Cs2NaSnBr6 (space group P4/m), no spin by r2SCAN+rVV10 => formation energy from the elements -1.52 eV per atom
NiAs-type ZrTe (space group P63/mmc) by r2SCAN+D4 => formation energy from the elements -0.98 eV per atom
Sn3Cs2Se7 (space group P1, no. 1) by HSE06 => theoretical E_g (direct) 1.70 eV
boron fluoride oxide (BOF) (space group Pca2_1, no. 29) by r²SCAN => cell volume per atom 9.6 A^3/atom